{"formula": "gas-phase reaction VCl3(SH) → VCl3 + SH", "xc": "PBE0-D3(BJ)", "initial-state V-S bond length for the ligand that is lost [angstrom]": 2.183, "total WMBO to the leaving ligand": 1.22, "relaxed stretching force constant of the bond being broken [N/m]": 234, "q_Bader(leaving ligand) in the reactant [e]": -0.30, "D_e to unrelaxed fragments [kJ/mol]": 250}